Computed values

Formula & Space group & Case & Method & Defect formation energy with E_F halfway between the VBM and CBM [eV] \\
\hline
ZrRhNaO4 & Imma & Nb_Zr, defect formation energy minimized over growth conditions & r2SCAN with HSE06 band edges & 0.68 \\
potassium uranate (K2UO4) & I4/mmm & Sm_U, defect formation energy minimized over growth conditions & r2SCAN with HSE06 band edges & 2.35 \\